Mg2Hg5STe6 (space group R3m, no. 160)
functional: PET-OMat-S (machine-learned potential)
lowest zone-center optical phonon frequency (negative if imaginary): 13.85 1/cm

SrMg4S5 (space group C2/m, no. 12)
functional: r²SCAN
directionally averaged hole effective mass (harmonic mean): 0.554 m_e

Cu2Ag3 (space group Immm, no. 71)
functional: EAM (force field)
average volume per atom: 15.4 Å³/atom

Mg3Pd4In2 (space group P-3m1, no. 164)
functional: r²SCAN
ρ(300 K): 9.4 uOhm cm

Mg2EuAs2 (space group P-3m1, no. 164)
functional: r²SCAN
average volume per atom: 24.2 Å³/atom

MgZnSSe (space group R3m, no. 160), ε_biax = +3% in the (10-10) plane
functional: GGA-PBEsol
total energy per atom referenced to zero strain: 11.95 meV/atom
mean in-plane stress (negative in compression): 2.787 GPa

RbBaP (space group P63/mmc, no. 194)
functional: GGA-PBEsol
computed bandgap: 0.62 eV

Ba2Cd2As2O (space group I4/mmm, no. 139), at the lattice parameters of Ba2Mg2As2O
functional: GGA-PBEsol
lowest zone-center optical phonon frequency (negative if imaginary): 52.10 1/cm

InBr2Cl (space group C2, no. 5)
functional: optB88-vdW
highest Γ-point phonon frequency of the simulation cell: 249.9 1/cm
energy relative to the composition-weighted average of InCl3 and InBr3 in their C2/m forms: 2.590 meV/atom

La3Y3Bi3Te2Se (space group Cm, no. 8), under an applied pressure of 3 GPa
functional: HISS
average volume per atom: 30.3 Å³/atom

ScHfO2 (space group P63/mmc, no. 194), at the lattice parameters of ScHfN2
functional: HSE06
electronic DOS in a window of about ±0.2 eV centered on the Fermi energy: 0.351 states/eV per atom

Ba4BiTe2Br (space group I4/mmm, no. 139)
functional: PET-OMat-S (machine-learned potential)
heat of formation: -1.64 eV atom⁻¹

Sr2Ag8ZnHg (space group P-6m2, no. 187)
functional: rMS-RPBEl
average volume per atom: 22.0 Å³/atom

Ba5V4O15 (space group P-3m1, no. 164)
functional: r²SCAN+D3(BJ)
lowest zone-center optical phonon frequency (negative if imaginary): -325.2 1/cm
mean electronic dielectric constant ε∞: 5.673
zero-frequency electronic refractive index (directional average): 2.382

Fe7Pd (space group Im-3m)
functional: LAK
average volume per atom: 13.1 Å³/atom

MoTeS4 (space group P2/m, no. 10), ε_biax = +3% in the (100) plane
functional: HSE06
net magnetization: 0.33 μB/atom